| Compound | Space group | System | Functional | Remark | Result |
|---|---|---|---|---|---|
| Si-I | - | Pt_i, q = +1, S = 1/2, ~C_2h | r2SCAN on HSE06 geometries | probably depends on the cell's size | net spin on all the Pt atoms 0.05 electrons; net spin on all the Si atoms 0.95 electrons |
| CrO2⁻ formation by gas-phase elimination of atomic Br from CrO2Br⁻ | - | - | ωB97M-V//ωB97X-D3(BJ) | not checked against measurements; unsure, as CCSD(T) disagrees | dissociation energy at 0 K 3.96 eV |
| bixbyite In2O3 | - | He_i, at the lowest point of the migration energy curve | PBEsol | not checked against measurements | lowest principal value of the elastic dipole (positive if it expands the crystal) (charge 0) 1.1 eV; middle principal value of the elastic dipole (positive if it expands the crystal) (charge 0) 2.9 eV; highest principal value of the elastic dipole (positive if it expands the crystal) (charge 0) 2.9 eV |
| monoclinic HfO2 | P21/c | Si on Hf's site next to a vacancy of Hf, charge -3, spin 1/2, about C1 symmetry, nucleus: O with 2 Hf at 2.11 to 2.21 Å, with the most spin | r2SCAN on HSE06 geometries | in a test radical the isotropic part was over 25% off the all-electron value | isotropic ¹⁷O hyperfine coupling a -93.3 MHz; axial ¹⁷O hyperfine coupling b (A∥ = a + 2b) -124 MHz |